Simulation summary

Task: estimate the DFT-r2SCAN result for C1 N4 Nb3 Ta2 (Amm2).
Answer: near-Fermi-level density of states (DOS, window half-width ≈ 0.2 eV) 0.313 states/eV per atom

Task: estimate the revPBE result for Bi1 O6 Sr2 Ta1 (Pmm2) (with the lattice vectors of Ba2BiTaO6) (remark: doubtful).
Answer: average electron effective mass 3.48 m₀